{"formula": "HCOOH* → HCOO* + H* on Cp-precovered Rh(211) (1.7 Cp/nm²)", "case": "lateral cell area: 1.78 nm²", "xc": "RPBE//rev-vdW-DF2", "remark": "the search may have missed a lower arrangement of the layer", "intrinsic activation energy of the surface step, from the adsorbed reactant [eV]": 0.34, "activation energy of the reverse reaction from the separately adsorbed products [eV]": 1.34}